Computed values

We ran r2SCAN+rVV10 on the (110) face of cubic ZnNiCoGe (F4̄3m) (film thickness 4.0 Å) and found that its E_surf is 1.56 J m-2. We ran HSE06 on the (101̄0) face of trigonal CrAg₂O₂ (P3̄m1) (film thickness 5.0 Å) (remark: doubtful: it includes the strain energy of another functional's geometry) and found that its E_surf is 1.04 J m-2. When the (100) surface of FePd3Cu (Cmcm) (5.8 Å film) is calculated with EAM (force field), the E_surf is 1.66 J m-2. We ran HSE06 on the (112̄0) face of rhombohedral Ag₂AuSr (R3m) (film thickness 9.3 Å) (remark: doubtful: it includes the strain energy of another functional's geometry) and found that its E_surf is 0.68 J m-2.